[r2SCAN with half a core hole] a-InGaZnO4 (cooling rate 3 K/ps), O atom (of a hydroxyl; neighbours Zn at 2.02 Å (which has 4 O), In at 2.15 Å (6 O), In at 2.46 Å (6 O); H at 0.969 Å; 0.97 Å from the defect) at interstitial H (charge +1; as a hydroxyl; nearest metals Zn at 2.4 Å, In at 2.6 Å, In at 2.7 Å, In at 2.8 Å and In at 2.8 Å), 1 eV broadening, energy scale calibrated to ZnO's measured peak (remark: such values missed their lab check; a learned potential made the glass): onset energy of the oxygen K-edge NEXAFS spectrum at the 0.25 Mb level = 533.52 eV, intensity-weighted mean energy of the O K-edge absorption (528–548 eV) = 540.05 eV, E_peak (O K-edge XAS, peak 1 of 2) = 536.0 eV, photon energy of O K-edge absorption peak 2 of 2 = 541.2 eV
[r2SCAN with a full core hole] In-Ga-Zn oxide (amorphous, 3:1:1 metal atomic ratio), O atom (neighbours Zn at 2.01 Å (which has 5 O), Zn at 2.07 Å (4 O), In at 2.11 Å (5 O), Zn at 2.13 Å (5 O)), defect-free, quenched sample 8, 1 eV broadening, energy scale calibrated to ZnO's measured peak (remark: such values missed their lab check; a learned potential made the glass): onset energy of the oxygen K-edge NEXAFS spectrum at the 0.25 Mb level = 531.66 eV, intensity-weighted mean energy of the O K-edge absorption (528–548 eV) = 538.59 eV, E_peak (O K-edge XAS, peak 1 of 4) = 534.0 eV, photon energy of O K-edge absorption peak 2 of 4 = 537.9 eV, hν at O K-edge XAS peak 3 of 4 = 544.3 eV, photon energy of the 4th of 4 absorption maxima at the oxygen K edge = 546.4 eV
[r2SCAN with a full core hole] amorphous Ga-Zn oxide (Ga:Zn = 1:1), O atom (neighbours Ga at 1.80 Å (which has 4 O), Zn at 1.88 Å (4 O), Zn at 2.03 Å (4 O)), defect-free, quenched sample 2, 1 eV broadening, energy scale calibrated to ZnO's measured peak (remark: such values missed their lab check; a learned potential made the glass): onset energy of the oxygen K-edge NEXAFS spectrum at the 0.25 Mb level = 532.09 eV, intensity-weighted mean energy of the O K-edge absorption (528–548 eV) = 538.64 eV, E_peak (O K-edge XAS, peak 1 of 3) = 533.7 eV, photon energy of O K-edge absorption peak 2 of 3 = 537.2 eV, hν at O K-edge XAS peak 3 of 3 = 544.8 eV
[r2SCAN with half a core hole] amorphous-phase Ga2O3, O atom (neighbours Ga at 1.81 Å (which has 4 O), Ga at 1.86 Å (5 O), Ga at 2.08 Å (4 O); 2.18 Å from the defect) at an O vacancy (charge 0; the missing O was bonded to 3 Ga; nearest metals Ga at 1.4 Å, Ga at 1.7 Å, Ga at 2.3 Å, Ga at 3.0 Å and Ga at 3.6 Å), 1 eV broadening, energy scale calibrated to ZnO's measured peak (remark: such values missed their lab check; a learned potential made the glass): onset energy of the oxygen K-edge NEXAFS spectrum at the 0.25 Mb level = 532.04 eV, intensity-weighted mean energy of the O K-edge absorption (528–548 eV) = 539.18 eV, E_peak (O K-edge XAS, peak 1 of 3) = 535.2 eV, photon energy of O K-edge absorption peak 2 of 3 = 538.7 eV, hν at O K-edge XAS peak 3 of 3 = 545.2 eV
[LAK with a full core hole on r2SCAN geometries] In-Ga-Zn oxide (amorphous, 1:1:2 metal atomic ratio), O atom (neighbours Ga at 1.88 Å (which has 4 O), Zn at 1.94 Å (4 O), Zn at 2.03 Å (5 O), In at 2.26 Å (5 O)), defect-free, quenched sample 6, 1 eV broadening, energy scale calibrated to ZnO's measured peak (remark: such values missed their lab check; a learned potential made the glass): onset energy of the oxygen K-edge NEXAFS spectrum at the 0.25 Mb level = 532.07 eV, intensity-weighted mean energy of the O K-edge absorption (528–548 eV) = 538.72 eV, E_peak (O K-edge XAS, peak 1 of 4) = 535.0 eV, photon energy of O K-edge absorption peak 2 of 4 = 536.6 eV, hν at O K-edge XAS peak 3 of 4 = 538.5 eV, photon energy of the 4th of 4 absorption maxima at the oxygen K edge = 542.9 eV
[LAK with a full core hole on r2SCAN geometries] In-Ga-Zn oxide (amorphous, 4:1:1 metal atomic ratio), O atom (of those within 4 Å) whose 1s level changes most at an O vacancy (charge 0) (remark: such values missed their lab check; a learned potential made the glass; some sites may ionize in a larger cell; some sites aren't minima in HSE06; some sites include a lasting rearrangement of the glass): mean O K-edge absorption onset over the 3 sites bonded to 3 In (cross-section threshold 0.25 Mb, 1 eV broadening, calibrated to the measured ZnO peak) = 530.93 eV, site-averaged oxygen K-edge X-ray absorption onset for the 3 atoms bound to 3 indium and 1 zinc (taken at 0.25 Mb after 1 eV broadening and calibration to the experimental peak of ZnO) = 531.00 eV, mean O K-edge absorption onset over the 6 sites bonded to 4 In (cross-section threshold 0.25 Mb, 1 eV broadening, calibrated to the measured ZnO peak) = 531.24 eV, O K-edge XAS centroid (528–548 eV, 1 eV broadening, calibrated to the measured ZnO peak, averaged over 25 sites) = 538.32 eV, centre of gravity of the oxygen K-edge X-ray absorption from 528 to 548 eV, with 1 eV broadening and the energy scale set by the measured ZnO peak, smallest of 25 site values = 537.49 eV, centroid energy Ec of the O K-edge X-ray absorption spectrum (integration window 528–548 eV, 1 eV broadening, measured ZnO peak as energy calibrant, largest value for 25 sites) = 538.78 eV
[LAK with a full core hole on r2SCAN geometries] a-GaZnO (Ga:Zn = 1:2), O atom (neighbours Ga at 1.84 Å (which has 4 O), Ga at 1.84 Å (4 O), Zn at 1.96 Å (4 O)), defect-free, quenched sample 1, 1 eV broadening, energy scale calibrated to ZnO's measured peak (remark: such values missed their lab check; a learned potential made the glass): onset energy of the oxygen K-edge NEXAFS spectrum at the 0.25 Mb level = 532.69 eV, intensity-weighted mean energy of the O K-edge absorption (528–548 eV) = 538.68 eV, O K-edge NEXAFS peak energy (sole peak) = 535.7 eV
[LAK with a full core hole on r2SCAN geometries] In-Ga-Zn oxide (amorphous, 2:1:1 metal atomic ratio), O atom (neighbours Ga at 1.80 Å (which has 4 O), In at 2.05 Å (6 O), In at 2.16 Å (6 O); 2.2 Å from the defect) at an O vacancy (charge +2; the missing O was bonded to 1 In and 2 Ga; nearest metals Ga at 2.3 Å, In at 2.5 Å, Ga at 2.6 Å, In at 3.1 Å and In at 3.6 Å), 1 eV broadening, energy scale calibrated to ZnO's measured peak (remark: such values missed their lab check; a learned potential made the glass): onset energy of the oxygen K-edge NEXAFS spectrum at the 0.25 Mb level = 532.22 eV, intensity-weighted mean energy of the O K-edge absorption (528–548 eV) = 538.42 eV, E_peak (O K-edge XAS, peak 1 of 2) = 534.7 eV, photon energy of O K-edge absorption peak 2 of 2 = 545.7 eV